B3LYP-D4/C-PCM run on aqueous species InCl2(H2O)–AsH2, prior to attack on the bond marked by the dash finished: In-As distance (bond to the leaving group) = 2.589 Å
r2SCAN+rVV10 run on monoclinic P21/c HfO2 with 3.12% cation-site Mg doping and 1.56% of O sites vacant for charge compensation, epitaxially strained to the (111) plane of the polar phase at -2% biaxial strain, in its own lowest-energy orientation, single Hf31MgO63 SQS (remark: the monoclinic phase is strongly distorted) finished: mean Born effective charge of Mg = 2.25 e, mean Born effective charge of Hf = 5.13 e, mean Born effective charge of O = -2.56 e
transition-state theory on r2SCAN+rVV10 run on a-HfO2 (6.7 OH/nm²), reaction Hf(NMe2)4 → HfC8H24N4(H)* (in which the surface's O-H bond parts, with what it took from the surface in brackets; Hf(NMe2)4 = tetrakis(dimethylamido)hafnium) at a full inhibitor layer of methoxytrimethylsilane (bound by SiMe3(OMe) + H* → SiC3H9* + CH4O; 2.5 per nm²), less one molecule per cell,, 10 Pa gas pressure, 1.19 nm² cell (remark: not checked against measurements; from a constrained structure, not a true saddle; one patch of a glass that a learned potential made; the product can fall back, so it assumes a further step that takes 1 s; with estimated vibrations) finished: log10 of the net rate per site in s⁻¹, ignoring competing reactions (150 °C) = -6.9, log10 of the net rate per site in s⁻¹, ignoring competing reactions (250 °C) = -9.5, log10 of the net rate per site in s⁻¹, ignoring competing reactions (350 °C) = -11.3
transition-state theory on HSE06-D3(BJ)//r2SCAN+rVV10 with a ωB97M-V cluster correction run on (2×1) Si(100) with one fluorine atom chemisorbed on each atom of the surface dimers, etch step (*Si)2(*SiF)Si• + CH3Cl(g) → (*Si)2(*SiF)SiCl + CH3(g) (the dangling bond taking Cl from CH3Cl), cell area 1.18 nm² (remark: r2SCAN+rVV10 missed its lab check on barriers; semilocal DFT tends to lower or remove radicals' barriers) finished: log10 of the rate of crossing the barrier in s⁻¹ (from the gas at 1 Torr, per free site, 25 °C) = -0.8, log10 of the rate of crossing the barrier in s⁻¹ (from the gas at 1 Torr, per free site, 250 °C) = 1.1, log10 of the rate of crossing the barrier in s⁻¹ (from the gas at 1 Torr, per free site, 600 °C) = 2.3, log10 of the rate constant of crossing the barrier in s⁻¹ (from the adsorbed state, 25 °C) = 3.8, log10 of the rate constant of crossing the barrier in s⁻¹ (from the adsorbed state, 250 °C) = 7.7, log10 of the rate constant of crossing the barrier in s⁻¹ (from the adsorbed state, 600 °C) = 9.9